Calculated properties

Formula & Space group & System & Theory & Result \\
\hline
CuAgP$_{2}$N$_{4}$ & I$\bar{4}$ & - & PBE0 & calculated smallest valence-to-conduction band gap at the same k-point 4.763 eV \\
zinc hexafluorotitanate & Fm$\bar{3}$m & at 8 GPa & r2SCAN & calculated smallest valence-to-conduction band gap at the same k-point 4.480 eV \\
C$_{2}$H$_{3}$P & Cmc2$_{1}$ & - & rVV10 & calculated smallest valence-to-conduction band gap at the same k-point 3.106 eV \\
InAlPAs & P3m1 & +1.5% uniaxial strain along [1-100] & r2SCAN+D3(BJ) & calculated smallest valence-to-conduction band gap at the same k-point 1.342 eV \\
Cd$_{2}$TaN$_{3}$ & C2/m & - & HSE06 & calculated smallest valence-to-conduction band gap at the same k-point 2.211 eV \\
BaPbO2 & P4/mmm & on the lattice of BaCaO2 & LDA & calculated smallest valence-to-conduction band gap at the same k-point 0.244 eV \\
Pb$_{4}$S$_{3}$Se & Amm2 & - & GLLB-SC & calculated smallest valence-to-conduction band gap at the same k-point 2.025 eV \\
inverse perovskite Ca$_{3}$SnO & - & +1.5% uniaxial strain along [111], other dimensions held & HSE12s & calculated smallest valence-to-conduction band gap at the same k-point 0.419 eV; energy relative to the unstrained structure 1.967 meV/atom; uniaxial stress (tension positive) 1.978 GPa \\